Calculated properties

orthorhombic perovskite scandium aluminate, partner: Ni(111) by r²SCAN → work of adhesion to Ni(111) by r2SCAN 0.89 J/m², wetting ratio with Ni(111) by r2SCAN 0.21, energy of the interface with Ni(111) by r2SCAN 3.25 J/m²
beryllium aluminum oxide (space group Pnma), partner: Ni(111) by r²SCAN → work of adhesion to Ni(111) by r2SCAN 0.89 J/m², wetting ratio with Ni(111) by r2SCAN 0.21, energy of the interface with Ni(111) by r2SCAN 3.40 J/m²